Y2Ni2Cu3 in C2/m; r2SCAN; DOS at the Fermi level 0.52 per eV per atom
La4AuGe in Pnma; r2SCAN; DOS at the Fermi level 0.68 per eV per atom